Simulation summary

DFT-HSE06 run on N on Si's site with added H near the interface of pseudomorphic Si0.75Ge0.25 on Si(001), d_int = 3.7 Å (in Si, from interface #1) (remark: one site in one model; not checked against measurements) finished: binding energy (positive if bound) relative to interstitial H 6.8 Å into the Si (Fermi level at the VBM of Si0.75Ge0.25) = 1.63 eV, binding energy (positive if bound) relative to interstitial H 6.8 Å into the Si (Fermi level at mid-gap of Si0.75Ge0.25) = 2.25 eV, binding energy (positive if bound) relative to interstitial H 6.8 Å into the Si (Fermi level at the CBM of Si0.75Ge0.25) = 1.63 eV